crystal; symmetry; system; theory; remark; change in the relaxed work of separation per S atom (its segregation energy from the crystal to the new surface, negative if it embrittles) [eV]; relative change in the relaxed work of separation (from the pure crystal's) [%]; relaxed work of separation (both faces together) [J/m²]
AlN (aluminum nitride); P6_3mc; cleavage through a sheet of S on N sites in the (10-10) plane, B4 structure, planar density of sulfur atoms 1.62/nm², equivalent to 1 in 4 primitive cells of the plane, zero net cell charge, atomic layers 1.79 Å apart at the cleavage plane, each half ending in Al and N; DFT (r2SCAN); "not checked against measurements; may depend on the slab's thickness"; -4.27; -22.9; 3.74